DFT results

Rb2GeIBr3 (#8) by r2SCAN meta-GGA -> electronic dielectric constant 4.70
CsTaB2O6 (#8) by PBE0 -> theoretical minimum direct band gap 6.24 eV, ρ 4.88 g/cm3
LiCoNiAl4 (#123) by r2SCAN meta-GGA -> mean atomic volume 13.5 Å³/atom
ScNiSi2(111) surface (#63), non-spin-polarized by r2SCAN meta-GGA -> electron work function 4.24 eV
CaCuInP2 (#156) by HSE06 hybrid DFT -> net magnetic moment μ 0.00 μB/atom
CdAl2SiAs4 (#121) by HSE06 with spin-orbit coupling -> theoretical band gap Eg 2.01 eV
ScZrN2 (#123) by r2SCAN meta-GGA -> ρ 5.83 g/cm3, formation energy with respect to competing phases -7 meV per atom, cohesive energy per atom 6.93 eV/atom, electronic density of states at the Fermi level N(EF) 0.21 per eV per atom
CuFeS2 (#122) by r2SCAN meta-GGA -> formation enthalpy -0.54 eV/atom; vs expt.: formation enthalpy = -186 kJ/mol (chalcopyrite, 298 K)